crystal & space group & case & method & result \\
\hline
Nb$_2$Ru & I4/mmm, no. 139 & - & MS2 & density of states within about 0.2 eV of the Fermi level 0.830 states/eV per atom; mean Fermi velocity 4.274 10⁵ m/s \\
AsCl$_4$FFr$_2$O & I4mm, no. 107 & -2.4% uniaxial strain along [001], other dimensions held & r2SCAN+SOC & calculated band gap 2.31 eV \\